Pb-doped 3C-SiC (F-43m, 7.6×10²⁰ cm⁻³, 1.56% of C sites substituted), periodic array of neutral dopants, at the undoped r2SCAN lattice, no spin-orbit coupling / HSE06 on r²SCAN geometries (remark: not checked against measurements) / host-band free-carrier density normalised to the dopant density 0.00 / calculated intrinsic band gap of the host material 2.223 eV
diamond (space group Fd-3m) doped with 0.781 at.% substitutional silicon on carbon sites (1.4×10²¹ atoms/cm³), periodic array of neutral dopants, at the undoped r2SCAN lattice, no spin-orbit coupling / TASK on r²SCAN geometries (remark: not checked against measurements) / host-band free-carrier density normalised to the dopant density 0.00
Al-doped InP (F-43m, 6.1×10²⁰ cm⁻³, 3.12% of In sites substituted), periodic array of neutral dopants, at the undoped r2SCAN+rVV10 lattice, no spin-orbit coupling / TASK on r²SCAN geometries (remark: not checked against measurements) / host-band free-carrier density normalised to the dopant density 0.00
rutile GeO2 (P42/mnm) with W on 6.25% of the Ge sites (2.2×10²¹ cm⁻³), periodic array of neutral dopants, at the undoped r2SCAN lattice, site symmetry mmm, no spin-orbit coupling / HSE06 on r²SCAN geometries (remark: not checked against measurements; another form is close in energy, and other methods may prefer it; one dopant per cell can't show mixed charge states) / host-band free-carrier density normalised to the dopant density 0.00